We ran HSE06 on r²SCAN+rVV10 geometries on the non-polar Pbcn phase of Hf0.5Zr0.5O2 with 12.5% of the cations replaced by Si (cell and ions relaxed to zero stress, single Hf14Zr14Si4O64 SQS cell) (remark: not checked against measurements) and found that its energy relative to the antipolar Pbca phase is -75.5 meV per formula unit.